Computed values

[DFT (r2SCAN)] Ti₂GaC in #160: density of states within about 0.2 eV of the Fermi energy = 0.293 states/eV per atom, ⟨v_F⟩ = 4.813 10⁵ m/s
[hybrid DFT (HSE06)] Sr₂NiCu(11-20) surface in #160, 8.3 Å thick: density of states within about 0.2 eV of the Fermi energy = 0.549 states/eV per atom